formula & space group & system & experiment & method & remark & result \\
\hline
Sc2AgGa3 & Pmm2 & - & - & r²SCAN & without LO-TO splitting & top optical phonon 246 cm-1 \\
GaZn2AgSr & Imm2, No. 44 & - & - & PBEsol & - & density of states within about 0.2 eV of the Fermi level 0.495 states/eV per atom; shear modulus (Hill average) 18.56 GPa; Young's modulus (Hill average) 50.51 GPa; Drude plasma energy (mean over directions) 5.329 eV; resistivity times mean free path, ρλ (mean over directions) 13.34 10⁻¹⁶ Ω m²; Poisson's ratio (Hill average) 0.361 \\
HfIn2Br2I4 & C2/m, No. 12 & - & - & PBEsol & - & hole mass (harmonic mean over directions) 0.601 m_e \\
Cu2KRbO2 & Amm2, No. 38 & - & - & HSE12s & - & volume 23.0 Å³/atom \\
corundum-type In2O3 & R-3c, No. 167 & -0.75% biaxial strain in the (11-20) plane & unstrained In2O3 (α, corundum, R-3c): a = 5.487, c = 14.51 Å, density = 7.3115 g/cm³ & r²SCAN & - & lattice constant a 5.486 Å; lattice constant c 14.45 Å; density 7.290 g/cm³; mean distance to the nearest neighbour 2.122 Å; shortest distance from In to its first shell of neighbours 2.121 Å; longest distance from In to its first shell of neighbours 2.260 Å \\
MgTi2O4 & Fd-3m & - & - & vdW-DF-C09 & - & volume 10.8 Å³/atom \\
VTlBr6 & C2/m, No. 12 & - & - & DD-r2SCANH & - & calculated smallest direct gap 1.222 eV \\
Ag2La2Mg2SiGe3 & C2, No. 5 & - & - & LDA & - & density of states within about 0.4 eV of the Fermi level 0.394 states/eV per atom; energy of mixing from MgLaAgSi2 and MgLaAgGe2 in the I-4m2 structure 2.031 meV/atom \\
NiV3Nb2 & R-3m, No. 166 & - & - & HSE06 & - & lowest optical phonon at the zone centre (negative if imaginary) 132.2 cm⁻¹ \\
Ti2YN3 & P-3m1, No. 164 & - & - & HSE06 & doubtful: it includes the strain energy of another functional's geometry & energy of formation -1.73 eV/atom \\
Hf4N & Pm-3m, No. 221 & -0.75% uniaxial strain along [001] & - & PBEsol & - & lowest optical phonon at the zone centre (negative if imaginary) 120.2 cm⁻¹ \\
ZnFe2Ti3 & P4/mmm, No. 123 & - & - & SevenNet-l3i5 (machine-learned potential) & without LO-TO splitting & top optical phonon 280 cm-1 \\